Calculated properties

Compound & System & Theory & Remark & Result \\
\hline
aqueous [Mn(C10H12N2O8)(H2O)]²⁻ & pentagonal bipyramidal, sextet, ligand bound by 2 amine N and 4 carboxyl O; ligand, in any protonation state: ethylenediaminetetraacetate & ωB97M-V/SMD//B3LYP-D4 with no outer waters & - & IAO-derived charge on the manganese atom 1.40 e; intrinsic atomic orbital charge on the ethylenediaminetetraacetate ligand -3.44 e; OH2 ligand group charge from intrinsic atomic orbital analysis 0.04 e; most positive IAO partial charge among the hydrogen atoms 0.421 e; Mn atomic spin density 4.77 \\
subsurface interstitial N under the ferromagnetic Co(0001) surface & the most weakly bound atom of an adsorbed layer of 10.5 N atoms/nm² (5 per cell), with the others left on the surface, most stable site up to 2.15 Å deep & r²SCAN+rVV10 on rescaled rev-vdW-DF2 geometries & the same calculation in rev-vdW-DF2 missed its lab check on pure metals; metastable, as a structure with another adatom moved lies lower & energy relative to adsorbed N -0.25 eV \\
gaseous SbH2Ph & name: dihydrido(phenyl)antimony & binary-encounter-Bethe (BEB) theory on G0W0 levels//ωB97X-D3(BJ) & not checked against measurements & electron collisional ionisation rate coefficient in a Maxwellian plasma with kT_e = 2 eV 8.2e-16 m³/s; electron collisional ionisation rate coefficient in a Maxwellian plasma with kT_e = 3 eV 5.8e-15 m³/s; electron collisional ionisation rate coefficient in a Maxwellian plasma with kT_e = 5 eV 3.3e-14 m³/s; electron collisional ionisation rate coefficient in a Maxwellian plasma with kT_e = 10 eV 1.6e-13 m³/s \\
fluorine-terminated m-HfO2(001) with a bridging F density of 7.6 nm⁻² & F atom (bonded to Mo; F-Mo 1.83 Å) of intact adsorbed MoF6, coverage 0.95 per nm² & r²SCAN on r²SCAN+rVV10 geometries & one of several forms of this termination; the surface is metastable, as it has a lower form; partly dissociated, with a bond stretched by over 18%; at best metastable, as a reacted form is lower & ground-state q_Bader(F) -0.51 e \\